Simulation summary

a mean-field microkinetic model on r2SCAN+rVV10//rev-vdW-DF2 (worse than guessing on published processes) gives thermal ALD of Mo3Si on Si-terminated Mo3Si(110) using MoH2Cp2 and Si2H6 dosed in that order (doses: 10 Pa for 2 s then 100 Pa for 10 s, with 5 s purges) (remark: this model missed its lab check; growth from the precursor alone may be false; the model has no sink for the precursor's carbon, so any that stays limits growth; no growth of Mo3Si, with solid C favoured; that may be false, as this functional puts deposition too far uphill) a net Mo growth per cycle (200 °C) of 0.00 atoms/nm² and a net Si growth per cycle (200 °C) of 0.00 atoms/nm².
a mean-field microkinetic model on RPBE//rev-vdW-DF2 (worse than guessing on published processes) gives the Mo(N(CH3)2)4/purge/SiCl4/purge/H2/purge thermal ALD process for Mo5Si3 on Mo5Si3(110) (Si termination) (doses: 10 Pa for 2 s then 100 Pa for 10 s then 100 Pa for 10 s, with 5 s purges) (remark: this model missed its lab check; growth from the precursor alone may be false; the model has no sink for the precursor's carbon, so any that stays limits growth; no growth of Mo5Si3; that may be false, as this functional puts deposition too far uphill) a net Mo growth per cycle (100 °C) of 0.00 atoms/nm², a net Si growth per cycle (100 °C) of 0.00 atoms/nm², a net Mo growth per cycle (200 °C) of 0.00 atoms/nm², a net Si growth per cycle (200 °C) of 0.00 atoms/nm², a net Mo growth per cycle (300 °C) of 0.00 atoms/nm² and a net Si growth per cycle (300 °C) of 0.00 atoms/nm².
a mean-field microkinetic model on rev-vdW-DF2 (worse than guessing on published processes) predicts that thermal ALD of Mo2N on Mo/N-terminated β-Mo2N(001) from Mo(N(CH3)2)4, then (CH3)2NNH2 (doses: 10 Pa for 2 s then 100 Pa for 10 s, with 5 s purges) (remark: this model missed its lab check; the model lacks some of a nitride's states, so a lack of growth may be false; the model has no sink for the precursor's carbon, so any that stays limits growth; saturation is unsure, as dense layers rebuild the surface; no growth of Mo2N, with solid C favoured; that may be false, as this functional puts deposition too far uphill) has a net Mo growth per cycle (100 °C) of 0.00 atoms/nm², a net N growth per cycle (100 °C) of 0.037 atoms/nm², a net Mo growth per cycle (200 °C) of 0.00 atoms/nm², a net N growth per cycle (200 °C) of 0.00 atoms/nm², a net Mo growth per cycle (300 °C) of 0.00 atoms/nm² and a net N growth per cycle (300 °C) of 0.00 atoms/nm².
a mean-field microkinetic model on rev-vdW-DF2 (worse than guessing on published processes) gives molybdenum thermal ALD on Mo(110), precursor MoO2I2, second reactant HI, third reactant H2 (doses: 10 Pa for 2 s then 100 Pa for 10 s then 100 Pa for 10 s, with 5 s purges) (remark: this model missed its lab check; saturation is unsure, as dense layers rebuild the surface; no growth of Mo, with solid MoO2 favoured; that may be false, as this functional puts deposition too far uphill) a net Mo growth per cycle (300 °C) of 0.00 atoms/nm².